DFT results

Compound & Case & Method & Result \\
\hline
gaseous Ru(CO)2 & name: dicarbonylruthenium & ωB97M-V//ωB97X-D3(BJ) & Ru-centred 4d character of the orbital holding the additional electron in the structurally relaxed anion 49 %; C-centred 2p character of the orbital holding the additional electron in the structurally relaxed anion 21 %; O-centred 2p character of the orbital holding the additional electron in the structurally relaxed anion 14 %; C-centred 2s character of the orbital holding the additional electron in the structurally relaxed anion 10 %; fraction of the excess-electron orbital not spanned by the occupied free-atom shells at the anion equilibrium geometry 7 %; rms radius of the added electron's orbital at the anion equilibrium geometry 1.9 Å \\
gaseous RuCl(CO)4 & name: tetracarbonylchlororuthenium & ωB97M-V//ωB97X-D3(BJ) & Ru-centred 4d character of the orbital holding the additional electron in the structurally relaxed anion 48 %; C-centred 2p character of the orbital holding the additional electron in the structurally relaxed anion 19 %; O-centred 2p character of the orbital holding the additional electron in the structurally relaxed anion 13 %; C-centred 2s character of the orbital holding the additional electron in the structurally relaxed anion 10 %; Cl-centred 3p character of the orbital holding the additional electron in the structurally relaxed anion 6 %; rms radius of the added electron's orbital at the anion equilibrium geometry 1.8 Å \\
gaseous RuOI & name: iodooxoruthenium & ωB97M-V//ωB97X-D3(BJ) & Ru-centred 4d character of the orbital holding the additional electron in the structurally relaxed anion 39 %; Ru-centred 5s character of the orbital holding the additional electron in the structurally relaxed anion 35 %; O-centred 2p character of the orbital holding the additional electron in the structurally relaxed anion 22 %; rms radius of the added electron's orbital at the anion equilibrium geometry 1.6 Å \\
gaseous RuMe(CO)2 & name: dicarbonyl(methyl)ruthenium & ωB97M-V//ωB97X-D3(BJ) & Ru-centred 4d character of the orbital holding the additional electron in the structurally relaxed anion 74 %; Ru-centred 5s character of the orbital holding the additional electron in the structurally relaxed anion 20 %; C-centred 2p character of the orbital holding the additional electron in the structurally relaxed anion 4 %; rms radius of the added electron's orbital at the anion equilibrium geometry 1.4 Å \\
gaseous RuH(CO)3 & name: tricarbonylhydridoruthenium & ωB97M-V//ωB97X-D3(BJ) & Ru-centred 4d character of the orbital holding the additional electron in the structurally relaxed anion 58 %; C-centred 2p character of the orbital holding the additional electron in the structurally relaxed anion 17 %; O-centred 2p character of the orbital holding the additional electron in the structurally relaxed anion 13 %; C-centred 2s character of the orbital holding the additional electron in the structurally relaxed anion 8 %; rms radius of the added electron's orbital at the anion equilibrium geometry 1.7 Å \\
gaseous RuH2Cl2 & name: dichlorodihydridoruthenium & ωB97M-V//ωB97X-D3(BJ) & Ru-centred 4d character of the orbital holding the additional electron in the structurally relaxed anion 79 %; Cl-centred 3p character of the orbital holding the additional electron in the structurally relaxed anion 20 %; rms radius of the added electron's orbital at the anion equilibrium geometry 1.5 Å \\
gaseous Ru(C2Me2)(CO)3 & name: (2-butyne)tricarbonylruthenium & ωB97M-V//ωB97X-D3(BJ) & Ru-centred 4d character of the orbital holding the additional electron in the structurally relaxed anion 41 %; C-centred 2p character of the orbital holding the additional electron in the structurally relaxed anion 28 %; C-centred 2s character of the orbital holding the additional electron in the structurally relaxed anion 12 %; O-centred 2p character of the orbital holding the additional electron in the structurally relaxed anion 8 %; fraction of the excess-electron orbital not spanned by the occupied free-atom shells at the anion equilibrium geometry 8 %; rms radius of the added electron's orbital at the anion equilibrium geometry 1.9 Å \\
gaseous Ru(OAc)3 & name: tris(acetato)ruthenium & ωB97M-V//ωB97X-D3(BJ) & Ru-centred 4d character of the orbital holding the additional electron in the structurally relaxed anion 90 %; O-centred 2p character of the orbital holding the additional electron in the structurally relaxed anion 7 %; rms radius of the added electron's orbital at the anion equilibrium geometry 1.2 Å \\